Ba$_{3}$La$_{6}$CoNi$_{2}$ (P$\bar{3}$1m)
functional: PBEsol
second-order elastic constant C$_{33}$: 29.55 GPa
second-order elastic constant C$_{44}$: 10.18 GPa
Poisson's ratio (Voigt–Reuss–Hill average): 0.329
polycrystalline longitudinal elastic wave velocity v$_{l}$: 2.399 km s⁻¹
transverse wave speed c$_{T}$ in a polycrystalline solid: 1.211 km s⁻¹
Debye temperature from elastic constants: 123.4 K

TeSO4 (C2/c), at 4 GPa
functional: r²SCAN
calculated lowest direct bandgap: 3.028 eV